Computed values

formula	symmetry	case	functional	remark	result
3C-silicon carbide	F-43m, #216	vanadium dopant on a C site, q = +3, V displaced from the lattice site on relaxation, similar to a vacancy–interstitial complex, without phonon–carrier scattering	HSE06 (partly with r²SCAN force constants) + T-matrix and Boltzmann transport	the same calculation in r2SCAN missed its lab check on dopants that give free carriers; the defect's scattering is probably a little low; may not be converged in the phonon mesh; rough, as it's largely extrapolated to long waves	phononic thermal conductivity at room temperature with 1 × 10²¹ defects per cubic centimetre 66.4 W/m-K
rock salt Al0.75Sc0.25N with In on 2.08% of the cation sites	-	stress-free, one quasi-random Al35Sc12InN48 cell	HSE06 on r²SCAN+rVV10 geometries	not checked against measurements	valence band edge relative to the wurtzite VBM, with levels aligned at the anions 1.07 eV; conduction-band offset relative to the wurtzite phase, aligned at the anions -0.70 eV
MoOCl4 adsorbed on hydroxylated monoclinic HfO2(-111), with 2.3 terminal OH and 2.3 bridging OH per nm²	-	coverage 0.76 per nm², intact	ωB97M-V//r²SCAN+rVV10	not checked against measurements; partly dissociated, with a bond stretched by over 18%; a bond of the surface opens	Ead (negative values indicate attraction to the surface) -2.72 eV
InGaZnO4	P2/m	Si on Ga's site next to a vacancy of O, with its cations ordered, on the O site with 1 Ga + 3 In neighbours at a mean 2.15 Å, net spin 1 μB at charge +2 and 0 μB at charge +1, in a metastable form at charge +1	DD-r²SCAN	one charge is never the lowest (negative U); the pair isn't bound at some charges; such barriers missed their lab check, and real ones can be far lower	ΔEb for e⁻ capture (Marcus), initial charge state +2 0.00 eV; classical hole trapping barrier from configuration-coordinate potential energy curves, defect charge +1 before capture 1.30 eV; ΔEb for h⁺ capture (Marcus), initial charge state +1 1.68 eV